MnFe<sub>3</sub>Al<sub>4</sub> [P4/mmm, No. 123]; r2SCAN; reflectivity at 450 nm 49 %; reflectivity at 550 nm 49 %; reflectivity at 633 nm 53 %; reflectivity at 650 nm 54 %
Tm4O4(BO3)Cl [P21/c]; r2SCAN; magnitude of the Cl quadrupole coupling constant 7.23 MHz; max. NQR freq. (Cl) 3.68 MHz